Calculated properties

Q: What does CCSD(T)//ωB97X-D3(BJ) give for dissociative electron ionisation of an isolated AuF2 molecule into AuF⁺, atomic fluorine and 2 outgoing electrons (remark: not checked against measurements)?
A: The reaction threshold energy from thermochemistry at 0 K is 13.84 eV.

Q: What does B2GP-PLYP-D3(BJ)//ωB97X-D3(BJ) give for the gas-phase dissociative ionization e⁻ + SnCl4(PH3) → SnCl4⁺ + PH3 + 2 e⁻ (remark: not checked against measurements)?
A: The reaction threshold energy from thermochemistry at 0 K is 11.40 eV.

Task: estimate the r2SCAN-D4//ωB97X-D3(BJ) result for the Lu(OH)2⁻ + OH channel of dissociative attachment to Lu(OH)3 in the gas phase (remark: not checked against measurements).
Answer: reaction threshold energy from thermochemistry at 0 K 4.29 eV

Q: What does r2SCAN-D4//ωB97X-D3(BJ) give for the gas-phase dissociative ionization e⁻ + Nb(NMe2) → Nb⁺ + NMe2 + 2 e⁻ (remark: not checked against measurements; an atom's spin-orbit lowering may be too small)?
A: The reaction threshold energy from thermochemistry at 0 K is 10.41 eV.

Task: estimate the PBE0-D3(BJ)//ωB97X-D3(BJ) result for Cl⁻ production by DEA to gas-phase PCl2 with PCl as the neutral fragment (remark: not checked against measurements).
Answer: reaction threshold energy from thermochemistry at 0 K -0.15 eV

Task: estimate the B2GP-PLYP-D3(BJ)//ωB97X-D3(BJ) result for the gas-phase ion-pair formation e⁻ + Ag(MeCp) → Ag⁺ + MeCp⁻ + e⁻ (remark: not checked against measurements).
Answer: reaction threshold energy from thermochemistry at 0 K 7.43 eV

Q: What does B2GP-PLYP-D3(BJ)//ωB97X-D3(BJ) give for H⁻ production by DEA to gas-phase InH2(NH2) with InH(NH2) as the neutral fragment (remark: not checked against measurements)?
A: The reaction threshold energy from thermochemistry at 0 K is 2.46 eV.

Q: What does B2GP-PLYP-D3(BJ)//ωB97X-D3(BJ) give for the gas-phase dissociative ionization e⁻ + CHFI2 → CHI2⁺ + F + 2 e⁻ (remark: this method's mean absolute error is over its lab check's limit)?
A: The reaction threshold energy from thermochemistry at 0 K is 12.03 eV.

Task: estimate the CCSD(T)//ωB97X-D3(BJ) result for the gas-phase dissociative ionization e⁻ + PHMe2 → PMe2⁺ + H + 2 e⁻ (remark: not checked against measurements).
Answer: reaction threshold energy from thermochemistry at 0 K 11.33 eV

Task: estimate the ωB97M-V//ωB97X-D3(BJ) result for dissociative electron ionisation of an isolated TaOF3 molecule into TaOF2⁺, atomic fluorine and 2 outgoing electrons (remark: not checked against measurements).
Answer: reaction threshold energy from thermochemistry at 0 K 15.54 eV

Q: What does B2GP-PLYP-D3(BJ)//ωB97X-D3(BJ) give for the gas-phase dissociative ionization e⁻ + SiCl3(OPh) → SiCl3 + OPh⁺ + 2 e⁻ (remark: not checked against measurements)?
A: The reaction threshold energy from thermochemistry at 0 K is 12.77 eV.

Q: What does B2GP-PLYP-D3(BJ)//ωB97X-D3(BJ) give for the gas-phase dissociative electron attachment e⁻ + ZnEt(NMe2) → ZnEt + NMe2⁻ (remark: not checked against measurements)?
A: The reaction threshold energy from thermochemistry at 0 K is 2.45 eV.

Q: What does CCSD(T)//ωB97X-D3(BJ) give for the gas-phase ion-pair formation e⁻ + AlH2Et → AlH2⁻ + C2H5⁺ + e⁻ (remark: not checked against measurements)?
A: The reaction threshold energy from thermochemistry at 0 K is 10.23 eV.

Q: What does r2SCAN-D4//ωB97X-D3(BJ) give for the gas-phase ion-pair formation e⁻ + MoO(acac) → Mo(acac)⁺ + O⁻ + e⁻ (acac: acetylacetonato) (remark: not checked against measurements; a ground state's spin is unsure)?
A: The reaction threshold energy from thermochemistry at 0 K is 11.17 eV.

Task: estimate the ωB97M-V//ωB97X-D3(BJ) result for the gas-phase electron-impact dissociative ionization C2F5Cl + e⁻ → F⁺ + CF2ClCF2 + 2e⁻ (parent molecule: chloropentafluoroethane).
Answer: reaction threshold energy from thermochemistry at 0 K 22.75 eV

Task: estimate the B2GP-PLYP-D3(BJ)//ωB97X-D3(BJ) result for dissociative electron ionisation of an isolated WBr3 molecule into WBr2⁺, atomic bromine and 2 outgoing electrons (remark: not checked against measurements).
Answer: reaction threshold energy from thermochemistry at 0 K 11.67 eV